Calculated properties

compound  symmetry  theory  K0 [GPa]
Ga1 In1 Se2  P3m1  MACE-MPA-0+D3(BJ) (machine-learned potential)  31
Ag3 Ga2 Sr1  P6/mmm  r2SCAN meta-GGA  67
Al4 Pt1 Sc2 Sn2  I4/mmm  SevenNet-0 (machine-learned potential)  78
Cu1 Si1 Y1  P4/nmm  PET-OMat-S (machine-learned potential)  89
CoAl2  Fm-3m  vdW-DF3-opt1  124
Al1 Br6 Ti1  R-3  PET-OMat-S (machine-learned potential)  27
Hf2 N3 Na1  P-3m1  DFT (PBEsol)  143
BaMgPb  P4/nmm  DFT (PBEsol)  31